Simulation summary

CsScTe₂ (I4/mcm) by r2SCAN+rVV10 -> energy of formation -1.37 eV per atom
La2WO6 (C2/c) by r2SCAN meta-GGA -> energy of formation -3.20 eV per atom [lab value: La2WO6 (phase not stated): formation enthalpy = -2807 kJ/mol]
ZrTi5N4 (C2/m) by r2SCAN meta-GGA -> energy of formation -1.59 eV per atom
Cu₃TaSe₂S₂ (Cmm2) by r2SCAN meta-GGA -> energy of formation -0.67 eV per atom